Relaxed structures from a DFT study of SiMe3Cl adsorbed on bare ZrN(100)

They can include metastable forms and reference structures, such as a clean host or a free molecule. Learned potentials proposed many of the starting structures, and made any amorphous part.

A slab (C3ClH9N52SiZr52), relaxed in rev-vdW-DF2 with the first 52 atoms held:
118
Lattice="11.6754 0 0 0 11.6754 0 0 0 28.014" pbc="T T F"
N 0 0 5.003
Zr 2.245 0.449 5.003
N 4.49 0.898 5.003
Zr 6.735 1.348 5.003
N 8.982 1.796 5.003
Zr 11.227 2.245 5.003
N 1.796 2.694 5.003
Zr 4.042 3.144 5.003
N 6.287 3.593 5.003
Zr 8.532 4.042 5.003
N 10.777 4.49 5.003
Zr 1.348 4.939 5.003
N 3.593 5.389 5.003
Zr 5.838 5.838 5.003
N 8.083 6.287 5.003
Zr 10.328 6.735 5.003
N 0.898 7.185 5.003
Zr 3.144 7.634 5.003
N 5.389 8.083 5.003
Zr 7.634 8.532 5.003
N 9.879 8.982 5.003
Zr 0.449 9.43 5.003
N 2.694 9.879 5.003
Zr 4.939 10.328 5.003
N 7.185 10.777 5.003
Zr 9.43 11.227 5.003
Zr 0 0 7.293
N 2.245 0.449 7.293
Zr 4.49 0.898 7.293
N 6.735 1.348 7.293
Zr 8.982 1.796 7.293
N 11.227 2.245 7.293
Zr 1.796 2.694 7.293
N 4.042 3.144 7.293
Zr 6.287 3.593 7.293
N 8.532 4.042 7.293
Zr 10.777 4.49 7.293
N 1.348 4.939 7.293
Zr 3.593 5.389 7.293
N 5.838 5.838 7.293
Zr 8.083 6.287 7.293
N 10.328 6.735 7.293
Zr 0.898 7.185 7.293
N 3.144 7.634 7.293
Zr 5.389 8.083 7.293
N 7.634 8.532 7.293
Zr 9.879 8.982 7.293
N 0.449 9.43 7.293
Zr 2.694 9.879 7.293
N 4.939 10.328 7.293
Zr 7.185 10.777 7.293
N 9.43 11.227 7.293
Zr 2.245 0.449 9.585
N 4.494 0.896 9.622
Zr 6.74 1.331 9.578
N 8.977 1.797 9.627
Zr 11.223 2.247 9.59
N 1.795 2.694 9.616
Zr 4.042 3.145 9.585
N 6.29 3.587 9.627
Zr 8.529 4.059 9.588
N 10.772 4.493 9.629
Zr 1.341 4.936 9.587
N 3.597 5.391 9.614
Zr 5.856 5.844 9.583
N 8.085 6.295 9.616
Zr 10.302 6.731 9.58
N 0.89 7.184 9.614
Zr 3.15 7.635 9.58
N 5.395 8.085 9.629
Zr 7.638 8.533 9.592
N 9.874 8.978 9.641
Zr 0.439 9.429 9.586
N 2.7 9.879 9.618
Zr 4.96 10.332 9.578
Zr 9.412 11.213 9.586
N 11.665 11.674 9.622
N 7.186 10.773 9.653
Zr 0 -0.001 11.783
Zr 4.491 0.896 11.787
Zr 8.979 1.794 11.787
Zr 1.794 2.695 11.784
Zr 6.283 3.596 11.788
Zr 10.773 4.495 11.817
Zr 3.594 5.39 11.778
N 10.357 6.736 11.818
Zr 0.909 7.184 11.77
Zr 5.386 8.085 11.796
Zr 9.883 8.972 11.838
Zr 2.689 9.877 11.777
N 2.247 0.447 11.917
N 6.731 1.36 11.857
N 11.225 2.242 11.918
N 4.04 3.143 11.915
N 8.529 4.029 11.892
N 1.346 4.941 11.911
N 5.831 5.838 11.912
Zr 8.062 6.276 11.927
N 3.146 7.635 11.914
N 7.628 8.54 11.854
N 0.451 9.427 11.907
N 4.926 10.326 11.858
N 9.434 11.224 11.882
Zr 7.182 10.78 11.985
H 10.755 8.301 14.114
H 11.186 5.383 14.208
H 9.157 9.091 14.504
Cl 7.051 10.858 14.473
Si 8.936 6.553 14.586
C 9.841 8.252 14.745
H 9.935 4.22 14.791
C 10.326 5.247 14.901
H 10.202 8.457 15.769
H 10.768 5.312 15.912
C 7.835 6.473 16.139
H 7.079 7.273 16.112
H 7.303 5.511 16.202
H 8.423 6.597 17.064

A slab (C3ClH9N52SiZr52), relaxed in vdW-DF2 with the first 52 atoms held:
118
Lattice="11.9497 0 0 0 11.9497 0 0 0 28.672" pbc="T T F"
N 0 0 5.12
Zr 2.298 0.46 5.12
N 4.596 0.92 5.12
Zr 6.894 1.379 5.12
N 9.192 1.838 5.12
Zr 11.49 2.298 5.12
N 1.838 2.758 5.12
Zr 4.137 3.217 5.12
N 6.435 3.677 5.12
Zr 8.733 4.137 5.12
N 11.03 4.596 5.12
Zr 1.379 5.056 5.12
N 3.677 5.515 5.12
Zr 5.975 5.975 5.12
N 8.273 6.435 5.12
Zr 10.571 6.894 5.12
N 0.92 7.353 5.12
Zr 3.217 7.813 5.12
N 5.515 8.273 5.12
Zr 7.813 8.733 5.12
N 10.111 9.192 5.12
Zr 0.46 9.651 5.12
N 2.758 10.111 5.12
Zr 5.056 10.571 5.12
N 7.353 11.03 5.12
Zr 9.651 11.49 5.12
Zr 0 0 7.464
N 2.298 0.46 7.464
Zr 4.596 0.92 7.464
N 6.894 1.379 7.464
Zr 9.192 1.838 7.464
N 11.49 2.298 7.464
Zr 1.838 2.758 7.464
N 4.137 3.217 7.464
Zr 6.435 3.677 7.464
N 8.733 4.137 7.464
Zr 11.03 4.596 7.464
N 1.379 5.056 7.464
Zr 3.677 5.515 7.464
N 5.975 5.975 7.464
Zr 8.273 6.435 7.464
N 10.571 6.894 7.464
Zr 0.92 7.353 7.464
N 3.217 7.813 7.464
Zr 5.515 8.273 7.464
N 7.813 8.733 7.464
Zr 10.111 9.192 7.464
N 0.46 9.651 7.464
Zr 2.758 10.111 7.464
N 5.056 10.571 7.464
Zr 7.353 11.03 7.464
N 9.651 11.49 7.464
Zr 2.299 0.46 9.813
Zr 6.899 1.358 9.808
Zr 11.488 2.3 9.818
Zr 4.136 3.22 9.814
Zr 8.727 4.163 9.817
Zr 1.372 5.052 9.817
Zr 6.003 5.984 9.814
N 8.274 6.443 9.85
Zr 10.537 6.886 9.816
Zr 3.225 7.815 9.809
Zr 7.816 8.73 9.826
Zr 0.452 9.651 9.814
Zr 5.084 10.576 9.809
Zr 9.626 11.475 9.814
N 4.6 0.918 9.864
N 9.188 1.842 9.872
N 1.837 2.758 9.856
N 6.438 3.67 9.873
N 11.025 4.598 9.864
N 3.685 5.518 9.859
N 0.91 7.352 9.859
N 5.521 8.275 9.872
N 10.107 9.189 9.877
N 2.767 10.111 9.863
N 7.356 11.025 9.895
N 11.936 11.948 9.866
Zr 0.003 0.002 12.072
Zr 4.595 0.918 12.074
N 6.89 1.385 12.125
Zr 9.192 1.835 12.073
Zr 1.837 2.759 12.073
Zr 6.429 3.68 12.077
Zr 11.029 4.599 12.095
Zr 3.678 5.515 12.069
N 10.593 6.896 12.103
Zr 0.934 7.354 12.061
Zr 5.508 8.274 12.083
N 7.811 8.737 12.126
Zr 10.121 9.186 12.102
Zr 2.747 10.109 12.068
N 5.047 10.57 12.126
N 9.65 11.488 12.147
N 2.3 0.458 12.185
N 11.488 2.296 12.185
N 4.136 3.216 12.184
N 8.73 4.13 12.155
N 1.377 5.057 12.182
N 5.974 5.975 12.184
N 3.22 7.815 12.184
N 0.46 9.649 12.181
Zr 8.248 6.423 12.273
Zr 7.354 11.034 12.311
H 11.181 5.278 14.663
H 10.741 8.388 14.652
Cl 7.248 11.102 14.828
Si 8.983 6.564 15.028
H 9.905 4.189 15.271
H 9.232 9.083 15.31
C 10.329 5.195 15.364
C 9.916 8.231 15.37
H 10.775 5.271 16.364
H 10.382 8.26 16.363
H 7.218 5.438 16.455
C 7.75 6.394 16.492
H 7 7.191 16.457
H 8.258 6.457 17.461
